First-principles data

Formula, Space group, Functional, ΔE_mix vs. R3 Ba₃Lu₄O₉ and R3 Sr₃Lu₄O₉ [meV/atom]
BaSr₂Lu₄O₉, R3, DFT-HSE06, -10.76